DFT results

| Compound | Case | Functional | Remark | Lower limit of log10 of the uptake rate on bare Si over that on HfO2 (600 °C) | Upper limit of log10 of the uptake rate on bare Si over that on HfO2 (600 °C) |
|---|---|---|---|---|---|
| Si(100) (bare, buckled dimers, p(2×2)) vs. HfO₂ (amorphous, 6.7 OH nm⁻²) | initial uptake of methylsilane with no inhibitor, precursor partial pressure 10 Pa | transition-state theory on r²SCAN+rVV10 (no better than guessing on published processes) | this method missed its lab check on sticking probabilities; first steps on ideal surfaces, not a film's selectivity; one patch of a glass that a learned potential made; the limits are for a further step that takes 1 s or no time; this approach missed its lab check on selectivity; uptake on bare Si may be too low | 1.8 | 2.9 |